Crystal	Space group	Functional	Result
monoclinic CsRbMoS4	P21/m	r2SCAN+rVV10	hole effective mass along the b axis 0.84 m₀; hole effective mass at 2° from the a axis 1.4 m₀
monoclinic Ag2HgSnF8	P2/m	DFT (r2SCAN)	hole effective mass along the b axis 3.0 m₀; m*h (∥ [101]) 8.7 m₀